DFT results

When a neutral aluminum antisite on the magnesium site (Al_Mg) in AlCuPtY₃Mg₃ (P3, trigonal) (calculated in a cell of 27 atoms) is calculated with HSEsol, the D(E) averaged from about 0.4 eV below to about 0.4 eV above EF is 0.526 states/eV per atom.
We ran HSEsol on the neutral tin vacancy (V_Sn) in Ba-Au-Al-Sn compound BaAu₂AlSn (P4/nmm, tetragonal) (calculated in a cell of 30 atoms) and found that its D(E) averaged from about 0.4 eV below to about 0.4 eV above EF is 0.397 states/eV per atom.